DFT results

We ran r2SCAN ΔSCF on a Ga atom (neighbours O at 1.81, 1.86, 1.88 and 1.98 Å; nearest metal Ga at 2.78 Å; 2.11 Å from the defect) at an O vacancy (charge +2; the missing O was bonded to 1 In and 2 Ga; nearest metals Ga at 2.1 Å, Ga at 2.3 Å, In at 3.2 Å, In at 3.4 Å and Ga at 3.5 Å) in amorphous indium gallium zinc oxide with an atomic ratio of In:Ga:Zn = 1:2:1 (remark: not checked against measurements; a learned potential made the glass; the structure isn't a minimum in HSE06; includes a lasting rearrangement of the glass; without the cell's charged background, about 0.2 eV higher per unit of positive charge) and found that its Ga 2p core-level shift (CLS) from the mean Ga binding energy in the pristine film is 0.48 eV. When an ordered monolayer of the carboxylic acid C5H10O2 (R-COOH → RCOO* + H*, R = butyl, H* on a surface anion) on uncovered (110) surface of SnO2 with the rutile structure (1-molecule cell, 2.33 molecules/nm²) is calculated with rev-vdW-DF2 (remark: this kind of calculation missed its lab check; sensitive to the slab's thickness), the monolayer thickness d between the uppermost atoms of the uncoated substrate and of the molecules, neglecting H is 3.0 angstrom.